Calculated properties

| crystal | symmetry | case | method | remark | specific surface energy [J m-2] | experiment |
|---|---|---|---|---|---|---|
| WTiO4 | P21/c, #14 | (001) slab, 5.0-Å-thick slab | optB88-vdW | doubtful: it includes the strain energy of another functional's geometry | 1.30 | - |
| Cd2SSe | P3m1, #156 | (11-20) slab, 6.3-Å-thick slab | PET-OMat-S (machine-learned potential) | - | 0.28 | - |
| NbReGe4 | C2/m, #12 | (100) slab, 16.5-Å-thick slab | MACE-MPA-0 (machine-learned potential) | - | 0.86 | - |
| GaAl3As3Sb | Cm, #8 | (010) slab, 6.1-Å-thick slab | PBE+D3(BJ) | doubtful: it includes the strain energy of another functional's geometry | 0.92 | - |
| alpha-Bi2O3 | P21/c, #14 | (010) slab, 12.1-Å-thick slab | rSCAN | doubtful: it includes the strain energy of another functional's geometry | 0.34 | - |
| face-centered cubic Co | - | (111) slab, 12.2-Å-thick slab | LDA | doubtful: it includes the strain energy of another functional's geometry | 2.60 | Co (Fm-3m): mean surface energy 2.282 J/m² (high temperature, near melting point) |
| GaAl4AsSb4 | P1 | (010) surface, 6.5 Å film | PBE | - | 0.57 | - |
| GeAlAsSe | P4/mmm, #123 | (110) slab, 8.2-Å-thick slab | optB88-vdW | doubtful: it includes the strain energy of another functional's geometry | 0.44 | - |